When acac adsorbed on Al-terminated RuAl(100) precovered with 7.4 Al per nm² (1.61 nm² cell, acac: acetylacetonate) is calculated with rev-vdW-DF2, the d(O_ads–Al_surf), shortest is 1.83 angstrom, the d(C_ads–Al_surf), shortest is 2.05 angstrom, the longest carbon-carbon bond length in the adsorbate is 1.52 angstrom and the longest C-O bond length in the adsorbate is 1.49 angstrom.